DFT results

NaCl-type ScBi, r2SCAN structure by HSE06 (remark: without dispersion, so weakly bound layers or chains may lie too far apart) -> product ρλ of resistivity and mean free path (constant mean free path) 60.7 ×10⁻¹⁶ Ω m²
isolated neutral Ar–Pd diatomic system, lowest electronic state found, relative to the separate atoms by scalar-relativistic Hartree-Fock (remark: not checked against measurements) -> interaction energy (0.6 Å apart) 866.5 eV, interaction energy (0.7 Å apart) 522.5 eV, interaction energy (0.8 Å apart) 309.0 eV, interaction energy (0.9 Å apart) 186.8 eV, interaction energy (1 Å apart) 117.1 eV, interaction energy (1.1 Å apart) 76.00 eV
Ti2AlC (space group P63/mmc), B trapped at a vacancy of Al, B next to 4 Al and 4 Ti, including the vacancy's formation, B taken from α-rhombohedral B, removed Al referred to the pure element by r²SCAN+rVV10 on rescaled r²SCAN geometries (remark: not checked against measurements) -> solution energy (without zero-point energy) 2.39 eV
the gas-phase dissociation Te(CF3) → Te + CF3 by ωB97M-V//ωB97X-D3(BJ) (remark: not checked against measurements) -> bond dissociation energy at 0 K 2.21 eV
otherwise hydrogen-covered (112̄0) face of 4H-SiC, band of the Si-H stretch of SiH bonded to three C (the lower in wavenumber of 2 such; one mode per cell) at the reacting site before the step SiH4(g) → SiH3* + H* (at two bonded surface atoms (bare Si and bare C)), 1.1 nm² cell by r²SCAN+rVV10 -> harmonic wavenumber 2136 cm-1, anharmonic wavenumber (Morse estimate) 2055 cm-1, harmonic wavenumber with D in place of H 1536 cm-1
gaseous Mn(CO)5, name: pentacarbonylmanganese by ωB97M-V//ωB97X-D3(BJ) -> Mn 3d share of the orbital emptied by vertical ionization 44 %, C 2p share of the orbital emptied by vertical ionization 29 %, O 2p share of the orbital emptied by vertical ionization 15 %, C 2s share of the orbital emptied by vertical ionization 4 %, share of the orbital emptied by vertical ionization that lies outside the free atoms' occupied shells 5 %, root-mean-square radius of the orbital emptied by vertical ionization 1.7 Å
Si_Ti substitutional defect in the TiN(001)/m-HfO₂(010)/TiN(001) heterostructure, in the electrode's outer plane at interface 1, at a site bonded to 5 N + 1 O, 9.4×10¹³ per cm² by HSE06 (remark: one site in one model) -> Bader charge of the Si atom 3.09 e
BN (space group F-43m), interstitial Co, in the growth that favours it most, with chemical potentials relative to the elements of 0 eV for Co by r²SCAN with HSE06 band edges (remark: a lower state may be missing; an unsure finite-size correction; not checked against measurements) -> formation energy with Fermi level at valence band top (charge +3) 7.75 eV, formation energy with Fermi level at valence band top (charge +2) 8.19 eV